Compound; Symmetry; Case; Functional; Remark; Result; experiment
silicon (Si); -; aluminum in an interstitial position; G₀W₀@r2SCAN + r2SCAN relaxation energies; "a charge may not be stable; a lower state may be missing; not converged with the cell's size; not checked against measurements"; E(+2/+1) - E_VBM 0.35 eV; Si (Fd-3m): defect level above the valence band = 0.17 eV (for Al, interstitial Al, double donor, second donor level (+/++))
one Cl atom replacing one O atom in a-InGaZnO4 cooled at a rate of 270 K ps⁻¹; -; -; r2SCAN; "a learned potential made the glass; not checked against measurements; some of its traps are shallow in r2SCAN, and may ionise in a larger cell"; std. dev. of the charge-state transition level ε(+1/-1) over sites 0.16 eV; -
3C-silicon carbide; F-43m; carbon-site lithium; DD-RSH-CAM; a further charge may be stable; highest thermodynamically stable charge state 3 e; -
loss of one H atom from adsorbed CH3CHCH2 to the surface, forming CH2CHCH2* and H*, on Si-terminated NiSi2(111); -; -; rev-vdW-DF2; this method missed its lab check; "transition-state energy relative to the adsorbed reactant 0.86 eV; energy of the activated complex relative to the reactant in the gas phase -0.21 eV"; -
a-Si3N4 with 4.3 NH2/nm² and 4.3 NH/nm²; -; "reaction N-H* + Ru(EtCp)2 → N-Ru(EtCp)* + EtCpH (Ru(EtCp)2 = bis(ethylcyclopentadienyl)ruthenium) at a full inhibitor layer of trichloro(propyl)silane (bound by Si(nPr)Cl3 + H* → SiC3H7Cl2* + HCl; 2.6 per nm²), at a gas pressure of 10 Pa, in a 1.16 nm² simulation cell"; transition-state theory on rev-vdW-DF2//r2SCAN+rVV10; "not checked against measurements; a higher saddle may lie on the way; its edge-sharing tetrahedra may be unusually reactive; one patch of a glass that a learned potential made; the slab has a lower form; with estimated vibrations"; "log10(net TOF / s⁻¹) at 150 °C, without competing reactions -40.6; log10(net TOF / s⁻¹) at 250 °C, without competing reactions -33.1; log10(net TOF / s⁻¹) at 350 °C, without competing reactions -28.0"; -
an O vacancy near the interface of amorphous HfO2 on monolayer WS2; -; 3.2 Å into the amorphous HfO2 from interface 1, total charge +1, reaction: H in the O vacancy → the vacancy + H on a nearby anion; HSE06+D3(BJ); "one path at one site in one model; the products have a lower arrangement; not checked against measurements"; "reverse barrier 0.47 eV; ΔE = E_final − E_initial 1.96 eV"; -
BC on the Si-terminated (111) surface of CoSi2; -; -; rev-vdW-DF2; -; "Bader charge on the adsorbate (net) -2.08 e; work function shift on adsorption at 1 adsorbate per 1.12 nm² -0.28 eV; highest harmonic vibrational frequency of the adsorbate 1231 cm^-1"; -
fluorinated α-Al2O3(0001), with 10.2 F per nm²; -; reaction Al(acac)3* → Al vacancy + Al(acac)3(g) at a top Al atom (originally bonded to 3 F and 3 O), in a rebuilt form of the surface, 1.37 nm² cell; r2SCAN+rVV10; "not checked against measurements; a state may be metastable; crowded by its periodic images; the starting site has a lower form; the surface has many rebuilt forms, and lower ones may exist"; desorption energy of the volatile etch product 5.56 eV; -